DFT results

| crystal | space group | experiment | method | calculated band gap [eV] |
|---|---|---|---|---|
| triclinic Tl2SiS3 | P-1, #2 | band gap = 2.6 eV | optB86b-vdW | 1.89 |